O1 Sb3 Y4 (I-42d), (100)-oriented surface
functional: DFT (r2SCAN)
work function: 4.4 eV

Bi1 Li1 Se2 (R-3m)
functional: DD-RSH-CAM with spin-orbit coupling
calculated bandgap difference (lowest direct − fundamental, DD-RSH-CAM): 0.00 eV

Ba1 Cl2 Ga2 Ge2 Mg3 O10 (P-1)
functional: hybrid DFT (HSE06)
calculated band-gap energy: 4.4 eV

Au1 La15 O24 (I4/m)
functional: HSEsol
calculated band-gap energy: 3.9 eV